A Cl atom (bonded to Al, and to Ti of the surface; one of 3 alike) of intact adsorbed AlCl3 on clean (100) surface of TiN (adsorption density 0.86 nm⁻²) was studied in PBEsol ΔSCF on r²SCAN+rVV10 geometries (remark: not checked against measurements), where its core-level Cl 2p3/2 binding-energy shift (relative to Cl bonded to Al in gaseous AlCl3, after adding the adsorbate-free surface's work function) equals -3.32 eV.
Au_4 cluster on monolayer WSe2 (adsorbed without reacting with the surface) was studied in HSE06+D3(BJ)//r²SCAN+rVV10 (remark: the same calculation in r2SCAN+rVV10 missed its lab check), where its energy of the heaped or upright form less the flat-lying form equals -0.65 eV.
Pd_2 on fully CH3-terminated Si(111) (one CH3 on each top Si atom) (adsorbed without reacting with the surface) was studied in rev-vdW-DF2 (remark: the same calculation in r2SCAN+rVV10 missed its lab check; an atom lies within the surface; a lower flat form between the capping groups may have been missed; a much lower form may have been missed; rests on an intact structure that is metastable against reacting with the surface; a lower structure may have been missed; the heaped form may be barely stable, or a saddle), where its energy of the heaped or upright form less the flat-lying form equals -0.74 eV.
The reaction OH* + PhCOOH → C7H5O2* + H2O (PhCOOH = benzoic acid) on amorphous Al2O3 with 7.2 OH/nm² (surface cell area 1.11 nm²) was studied in rev-vdW-DF2//r²SCAN+rVV10 (remark: not checked against measurements; one patch of a glass that a learned potential made; other bonds change too; the slab has a lower form), where its reaction energy (from the separated reactants to the separated products) equals -0.65 eV and its desorption energy of the gaseous product equals 0.42 eV.
Silver substituting for indium in c-In2O3 (Wyckoff position 24d, 6 O neighbors, mean distance 2.19 Å, chemical potentials referenced to the elemental phases (Δμ_i = 0)) was studied in rev-vdW-DF2 with HSE06 band edges (remark: not checked against measurements), where its formation energy with Fermi level in mid gap equals 4.58 eV and its most stable charge with Fermi level in mid gap equals 1 e.
Within r²SCAN, a Zn atom (bonded to 4 O; to 5 O without the defect; 2.27 Å from the defect) at an O vacancy (charge 0; the missing O was bonded to 1 In and 2 Zn; nearest metals Zn at 1.9 Å, In at 1.9 Å, Zn at 2.3 Å, Ga at 2.8 Å and Ga at 3.0 Å) in am-InGaZnO4 (remark: not checked against measurements; a learned potential made the glass; with the core hole its sign may differ) is found to have an initial-state Zn 1s binding-energy shift (relative to its element's mean in the defect-free film) of 0.43 eV and an initial-state Zn 1s binding-energy shift (relative to the same atom without the defect) of 0.46 eV.
Zr-doped SrTiO3 perovskite (1 Zr replacing Ti per 4 f.u.) ((110)-oriented film under 0% biaxial strain, space group P1, pseudocubic setting with a ≤ b) was studied in PBEsol (remark: the same calculation in r2SCAN+rVV10 missed its lab check; for one orientation of the dopants; the cell is polar, so this may be a frozen ferroelectric's response; r2SCAN+rVV10 missed a lab check of how strain shifts anatase's soft mode; omits the quantum motion that keeps real SrTiO3 non-polar), where its soft-mode frequency along a equals 91 cm-1, its soft-mode frequency along b equals 38 cm-1, its soft-mode frequency along c equals 154 cm-1, its soft-mode share of the ionic permittivity along a equals 0.12, its soft-mode share of the ionic permittivity along b equals 0.12 and its soft-mode share of the ionic permittivity along c equals 0.12.
Within r²SCAN + transition-state theory with r²SCAN vibrations, Ru (P63/mmc) (remark: this method missed its lab check on diffusion in compounds, but not in pure metals) is found to have a Arrhenius activation energy at 300 °C of the net-transport (not tracer) diffusivity of Ru (in the basal plane) of 5.28 eV, a log10 of the net-transport (not tracer) diffusivity of Ru in cm²/s at 100 °C (in the basal plane) of -70.8, a log10 of the net-transport (not tracer) diffusivity of Ru in cm²/s at 300 °C (in the basal plane) of -45.9, a log10 of the net-transport (not tracer) diffusivity of Ru in cm²/s at 400 °C (in the basal plane) of -39.0, a prefactor of the net-transport (not tracer) diffusivity of Ru (in the basal plane) of 3 cm²/s and an activation volume of the net-transport (not tracer) diffusivity of Ru (in the basal plane) of 0.90 atomic volumes.
Within CCSD(T)//ωB97X-D3(BJ), gaseous RhS2 (name: rhodium disulfide) (remark: not checked against measurements; a ground state's spin is unsure; lacks the spin-orbit correction) is found to have an anion vertical detachment energy of 3.00 eV.
Within r²SCAN-D4//ωB97X-D3(BJ), the gas-phase dissociative ionization e⁻ + Se(OMe)2 → Se(OMe) + OCH3⁺ (rearranged) + 2 e⁻ (remark: not checked against measurements) is found to have a thermochemical threshold energy at 0 K of 9.68 eV.
Within rev-vdW-DF2, an ordered monolayer of the sulfonic acid C10H5F17O3S (R-SO3H → RSO3* + ½ H2, R = 1H,1H,2H,2H-perfluorodecyl) on bare W(110) surface (areal density 2.83 nm⁻², 1-molecule supercell) (remark: this kind of calculation missed its lab check; such tilts were far too large) is found to have a tilt of the tails from the surface normal of 49 degrees.
Si at a subsurface interstitial site of Rh(111) (Si: 1.8 at./nm², strongest-binding site 2.15–4.3 Å deep) was studied in rev-vdW-DF2 (remark: metastable, as a structure with a displaced host atom lies lower), where its height of Si above the clean surface's top atoms equals -3.11 Å, its distance from Si to the nearest Rh equals 2.20 Å and its Bader charge of Si equals 1.78 e.
NH2 adlayer on the Si-terminated TaSi2 (10-12) facet (supercell area of 1.53 nm²) was studied in r²SCAN+rVV10//rev-vdW-DF2 (remark: not checked against measurements; the surface itself rearranges; lies above a mixture of thinner and denser layers in rev-vdW-DF2), where its mean formation energy per adsorbate (13.8 per nm², against NH3(g) and H2(g)) equals -0.43 eV.
A surface Hf atom (bonded to 6 O, and to N of the adsorbate; 3.1 Å below the adsorbate-free surface's top heavy atom) beside intact adsorbed benzotriazole on amorphous HfO2 with 6.7 OH groups/nm² (adsorption density 0.84 nm⁻²) was studied in r²SCAN ΔSCF on r²SCAN+rVV10 geometries (remark: its lab check passed, but had no case like this; one small patch, and a learned potential made the glass; less sure for a transition metal in a compound), where its core-level Hf 4f7/2 binding-energy shift (relative to the substrate's own line) equals 0.32 eV, its initial-state part of the Hf 4f7/2 shift (relative to the substrate's own line) equals 0.20 eV and its final-state (screening) part of the Hf 4f7/2 shift (relative to the substrate's own line) equals 0.12 eV.
the reaction IrCl2(OH)(g) → IrCl(OH)(g) + Cl(g) was studied in B2GP-PLYP-D3(BJ)//ωB97X-D3(BJ) (remark: not checked against measurements; a ground state's spin is unsure), where its bond dissociation energy at 0 K equals 2.79 eV.
Within rev-vdW-DF2, arsenic substituted for one aluminum atom 2.7 Å beneath the aluminum-terminated (110) surface of gamma TiAl (Miller indices refer to the four-atom cell) (remark: this method missed its lab check on pure metals) is found to have a substitution energy (As taken from gaseous AsH3 minus 3/2 H2, Al returned to solid Al) of -1.05 eV and a segregation energy (from the like site 5.5 Å deep, negative if this site is favored) of 0.08 eV.
Within LAK, L12 Mg3In (relaxed using the r2SCAN functional) is found to have a ballistic conductance per area (across the (001) plane) of 0.769 ×10¹⁵ S/m², a ballistic conductance per area (across the (110) plane) of 0.788 ×10¹⁵ S/m² and a ballistic conductance per area (across the (111) plane) of 0.782 ×10¹⁵ S/m².
the gas-phase dissociative electron attachment e⁻ + SnMe2(tBu) → SnMe2 + tBu⁻ was studied in ωB97M-V//ωB97X-D3(BJ) (remark: not checked against measurements), where its thermochemical threshold energy at 0 K equals 1.41 eV.
An ordered alloy with Sb on 1 of 8 N sites in Al1 N1 (P63mc) (wurtzite phase, neutral Al8N7Sb cell with P3m1 symmetry, under uniaxial tensile stress in the [0001] direction) was studied in r²SCAN, where its transverse strain (along [2-1-10], at 1% tensile strain) equals -0.2 %, its transverse strain (along [2-1-10], at 2.5% tensile strain) equals -0.4 %, its transverse strain (along [2-1-10], at 5% tensile strain) equals -0.8 %, its transverse strain (along [2-1-10], at 7.5% tensile strain) equals -1.2 %, its transverse strain (along [2-1-10], at 8.8% tensile strain) equals -1.3 % and its transverse strain (along [2-1-10], at 9.4% tensile strain) equals -1.4 %.
Within r²SCAN ΔSCF, a defect pair of oxygen at an interstitial site and antisite silicon on the nitrogen sublattice in beta-Si3N4 (P63/m) (charge -1, on the N site with 3 Si at 1.73 to 1.74 Å, atom: O with 2 Si at 1.64 to 1.81 Å, part of the defect) (remark: such values missed their lab check) is found to have a core-level O 1s binding-energy shift (relative to O on N's site at charge +1) of -4.78 eV, an initial-state part of the O 1s shift (relative to O on N's site at charge +1) of -4.56 eV and a final-state (screening) part of the O 1s shift (relative to O on N's site at charge +1) of -0.22 eV.
Within RPBE + Boltzmann transport, CuAu I (remark: the same calculation in r2SCAN missed its lab check; the lattice has imaginary phonons at 295 K in one or more functionals) is found to have a phonon-limited resistivity at 673 K (along a) of 7.65 μΩ cm, a phonon-limited resistivity at 673 K (along c) of 8.26 μΩ cm and a phonon-limited resistivity at 673 K (averaged over directions) of 7.84 μΩ cm.
Within PBEsol, Ca3AuN (Pm-3m) (r2SCAN structure) is found to have a product ρλ of resistivity and mean free path (constant mean free path) of 21.6 ×10⁻¹⁶ Ω m².
layered hexagonal (held flat) AlN with Be on 12.5% of the cation sites and compensating vacancies on 4.17% of the N sites (stress-free, one quasi-random Al42Be6N46 cell) was studied in r²SCAN (remark: not checked against measurements), where its lattice constant a equals 3.276 Å and its lattice constant c equals 4.117 Å.
a free pair of neutral gallium and antimony atoms (lowest-lying electronic state obtained) was studied in scalar-relativistic r²SCAN, where its highest occupied orbital energy (0.7 Å apart) equals -2.19 eV, its highest occupied orbital energy (0.8 Å apart) equals -3.74 eV, its highest occupied orbital energy (0.9 Å apart) equals -6.85 eV, its highest occupied orbital energy (1 Å apart) equals -7.40 eV, its highest occupied orbital energy (1.1 Å apart) equals -7.38 eV and its highest occupied orbital energy (1.2 Å apart) equals -7.04 eV.